{"formula": "clean amorphous Al2O3", "case": "Cl atom (bonded to Zr; 3.9 Å above the adsorbate-free surface's top heavy atom) of intact adsorbed ZrCl4, surface coverage 0.90 nm⁻²", "xc": "r²SCAN on r²SCAN+rVV10 geometries", "remark": "one small patch, and a learned potential made the glass; at best metastable, as a reacted form is lower", "Bader charge on Cl in the ground state [e]": -0.61, "q_Bader(Cl) with the core hole (hole charge included) [e]": 0.09, "increase in the adsorbate's Bader electron population with the core hole (an overestimate of the charge transfer)": 0.21}
{"formula": "hydroxyl-terminated monoclinic HfO2 (-111) (terminal OH: 2.3 nm⁻², bridging OH: 2.3 nm⁻², H2O: 2.3 nm⁻²)", "case": "Cl atom (bonded to Si, and to Hf of the surface; accepting an H bond from O) of intact adsorbed SiMe3Cl, surface coverage 0.76 nm⁻²", "xc": "r²SCAN on r²SCAN+rVV10 geometries", "Bader charge on Cl in the ground state [e]": -0.78, "q_Bader(Cl) with the core hole (hole charge included) [e]": -0.03, "increase in the adsorbate's Bader electron population with the core hole (an overestimate of the charge transfer)": 0.10}